Computed values

DD-PBE0 on HSE06 geometries run on zinc-blende gallium(III) arsenide (space group F-43m, no. 216), Ga-site vanadium, charge -1, spin 3/2, about C3v symmetry, nucleus: As with 3 Ga at 2.42 to 2.44 Å and 1 V at 2.51 Å, 2.51 Å from the atom with the most spin, mean of 3 alike finished: quadrupole coupling eQVzz/h of ⁷⁵As = -92.7 MHz, net spin on the atom (in its Voronoi cell) = -0.004 electrons